Computed values

Within r2SCAN+rVV10, a single Ti adatom on the Ag(110) surface (remark: the adatom is metastable, as it's lower once it enters or rearranges the surface) is found to have an energy change upon incorporation by exchange with a surface atom of -0.334 eV.